Calculated properties

Within r2SCAN+U, monoclinic Na3Ni2RuO6 [C2/m, monoclinic] is found to have a splitting between the top valence band and the next same-spin band of 0.23 eV.
orthorhombic La3Cu4Sn2Ge2 [Immm, orthorhombic] was studied in r2SCAN meta-GGA, where its density of states at the Fermi energy including spin-orbit interaction equals 0.25 per eV per atom.
rhombohedral Ba2Co2PaO6 [R-3m, rhombohedral] was studied in r2SCAN+U, where its formation energy per atom equals -2.62 eV atom⁻¹.
cubic Ca4Ir7Sb6 [Im-3m, cubic] was studied in r2SCAN meta-GGA, where its elastic shear modulus equals 76.9 GPa, its modulus of elasticity in tension equals 193 GPa, its Poisson ratio equals 0.25, its density ρ equals 11.2 g/cm^3, its bulk modulus −V(∂P/∂V) equals 131 GPa and its Ranganathan–Ostoja-Starzewski anisotropy index equals 0.04.
Within r2SCAN meta-GGA, tetragonal Hf4MnPd [P4/mmm, tetragonal] is found to have an electron count per formula unit in the interstitial region of 0.40.
Within r2SCAN meta-GGA, Ti2PdP2 [P63/mmc] is found to have an Im ε_inter at ħω = 0.5 eV of 57, an Im ε_inter at ħω = 0.75 eV of 48, an Im ε_inter at ħω = 1 eV of 36, an Im ε_inter at ħω = 1.25 eV of 29, an Im ε_inter at ħω = 1.5 eV of 25 and an Im ε_inter at ħω = 2 eV of 17.
Within r2SCAN meta-GGA, orthorhombic Ti3NiIr2Zn2Al [Amm2, orthorhombic] is found to have an elastic tensor component C44 of 67.2 GPa, an elastic tensor component C55 of 69.8 GPa and an elastic tensor component C66 of 74.1 GPa.
Within r2SCAN meta-GGA, ZnTe6O13 [R-3] is found to have an electron mass m* in the basal (ab) plane of 3.6 mₑ and an electron m* (∥ c) of 6.2 mₑ.
Within r2SCAN meta-GGA, orthorhombic Ti6Mn5Si [Pmmn, orthorhombic] is found to have a fractional change in magnetic moment per fractional change in volume of 3.68 and a bulk modulus −V(∂P/∂V) of 122 GPa.
rhombohedral CaB9N [R-3m, rhombohedral] was studied in r2SCAN meta-GGA, where its electric field gradient Vzz at Ca equals -3.63 ×10²¹ V/m², its calcium electric field gradient (EFG) asymmetry parameter equals 0.00, its unsigned quadrupole coupling constant (QCC) of Ca equals 3.58 MHz, its frequency of the uppermost Ca NQR line equals 0.768 MHz, its electric field gradient Vzz at N equals -6.80 ×10²¹ V/m² and its nitrogen electric field gradient (EFG) asymmetry parameter equals 0.00.
monoclinic La3Ga2Ge4 [C2/m, monoclinic] was studied in r2SCAN meta-GGA, where its PDOS(EF) of lanthanum 5d orbitals per eV per atom of La equals 0.40, its PDOS(EF) of lanthanum 4f orbitals per eV per atom of La equals 0.13, its PDOS(EF) of gallium 4s orbitals per eV per atom of Ga equals 0.054, its PDOS(EF) of gallium 4p orbitals per eV per atom of Ga equals 0.18, its PDOS(EF) of germanium 4s orbitals per eV per atom of Ge equals 0.078 and its PDOS(EF) of germanium 4p orbitals per eV per atom of Ge equals 0.21.
rhombohedral Fr2LiAl3F12 [R-3m, rhombohedral] was studied in r2SCAN meta-GGA, where its avg. Bader vol. (Fr) equals 37.1 Å^3, its avg. Bader vol. (Li) equals 3.1 Å^3, its avg. Bader vol. (Al) equals 3.0 Å^3 and its avg. Bader vol. (F) equals 13.6 Å^3.
Within r2SCAN meta-GGA, Hf6CuAl2 [P-62m] is found to have a K0 of 125 GPa.
Within r2SCAN shifted to the HSE06 gap, orthorhombic CaV2O6 [Pmn2_1, orthorhombic] is found to have a static refractive index n(0) of 2.05, an ε_inf of 4.19, a refractive index at 589 nm of 2.11, an optical anisotropy Δn in the long-wavelength limit of 0.199, a 589 nm birefringence of 0.221 and an Abbe number Vd of 22.
Within r2SCAN meta-GGA, rhombohedral Mg3Ir2In2 [R-3m, rhombohedral] is found to have a PDOS(EF) of iridium 5d orbitals per eV per atom of Ir of 0.54, a PDOS(EF) of indium 5s orbitals per eV per atom of In of 0.064 and a PDOS(EF) of indium 5p orbitals per eV per atom of In of 0.56.
Within r2SCAN meta-GGA, monoclinic Sr8Ca3 [C2/m, monoclinic] is found to have a worst-axis resistivity scaling figure of merit ρ0 × λ of 29.8 ×10⁻¹⁶ Ω m² and a transport spin polarization Pt of 10 %.